{"formula": "amorphous InGaZnO4", "case": "O atom (bonded to 2 In and 1 Ga; 3.77 Å from the defect) (the higher in shift of 2 such) at interstitial H (charge +1; as a hydroxyl; nearest metals Ga at 2.3 Å, In at 2.7 Å, In at 2.8 Å, Ga at 2.8 Å and In at 3.0 Å)", "xc": "r2SCAN", "remark": "not checked against measurements; a learned potential made the glass; without the cell's charged background, about 0.2 eV higher per unit of positive charge; with the core hole its sign may differ", "initial-state contribution to the O 1s binding energy shift from the average over O atoms in the defect-free film [eV]": 0.38, "initial-state O 1s core-level binding energy shift relative to the same atom in the defect-free structure [eV]": 0.19}
{"formula": "H atom adsorbed on Ru(0001) at a F precoverage of 9.8 nm⁻²", "case": "A = 1.02 nm²", "xc": "rev-vdW-DF2", "minimum adsorbate–surface H–Ru distance [Å]": 1.87}
{"formula": "the reaction Al(CH3)3* → Al(CH3)2* + CH3* on Al-terminated RuAl(100) precovered with 22.3 Ru per nm²", "case": "1.07 nm² cell", "xc": "rev-vdW-DF2", "remark": "this method missed its lab check on clean surfaces' barriers; the program warned about an electronic state; the layer is metastable; no saddle was found on the path", "E_max(proposed path) − E(gas-phase reactant) [eV]": -3.54, "highest energy along the proposed pathway minus the clean-surface value, both relative to the gas phase [eV]": -3.00}
{"formula": "one Na adatom on freestanding monolayer h-BN with a ring vacancy of six atoms whose 6 edge atoms each bear one H", "case": "initial adsorption site, periodic layer of 72 atoms per supercell", "xc": "r2SCAN+rVV10", "HOMO energy referenced to vacuum at the atom-bearing face [eV]": -3.13, "lowest unoccupied level relative to vacuum on the atom side [eV]": -1.91}
{"formula": "clean Si(100)-p(2×2) with buckled dimers", "case": "C atom (bonded to 2 C and N) of intact adsorbed aniline, coverage 0.85 × 10¹⁴ cm⁻²", "xc": "HSE06 ΔSCF on r2SCAN+rVV10 geometries", "remark": "not checked against measurements; less sure, as electrons probably drifted into a level that the hole pulls down", "C 1s XPS chemical shift with respect to aniline in the gas phase (C bonded to N and 2 C) [eV]": -0.49}
{"formula": "bare (111)-oriented copper surface", "case": "surface Cu atom (bonded to 9 Cu, and to Mo of the adsorbate; 0.1 Å below the adsorbate-free surface's top heavy atom) beside the adsorbed product of the step MoOCl4 → MoOCl3* + Cl*, coverage 1.14 × 10¹⁴ cm⁻²", "xc": "PBEsol ΔSCF on r2SCAN+rVV10 geometries", "remark": "its lab check passed, but had no case like this; may be in another magnetic state; the product may have lower forms", "EB(Cu 2p3/2) (EF = 0, calibrated to one experimental line) [eV]": 932.97, "copper 2p3/2 core-electron binding energy shift (ΔCEBE) from the same level in the substrate [eV]": 0.16}
{"formula": "OH-terminated amorphous SiO2 (4.1 OH nm⁻²)", "case": "reaction O-[C4H12NSi]* + AlMe2(OiPr) → O-AlMe(OiPr)* + [C4H12NSi]Me (AlMe2(OiPr) = isopropoxodimethylaluminium) at a full inhibitor layer of bis(dimethylamino)dimethylsilane (bound by SiMe2(NMe2)2 + H* → SiC4H12N* + C2H7N; 2.1 per nm²), supercell area of 1.45 nm²", "xc": "r2SCAN+rVV10", "remark": "one patch of a glass that a learned potential made; the slab has a lower form", "d(Si–C) of the reacting pair at the TS [Å]": 2.00, "d(Al–O) of the reacting pair at the TS [Å]": 2.40, "d(Si–O) of the reacting pair at the TS [Å]": 1.86, "d(Al–C) of the reacting pair at the TS [Å]": 2.28}
{"formula": "gas-phase reaction BH2Br → BH + HBr", "xc": "transition-state theory on ωB97M-V//PBE0-D3(BJ)", "remark": "not checked against measurements; the saddle lies below the separated products", "log10(k∞/s⁻¹) at 200 °C": -31.7, "log10(k∞/s⁻¹) at 300 °C": -23.5, "log10(k∞/s⁻¹) at 400 °C": -17.8}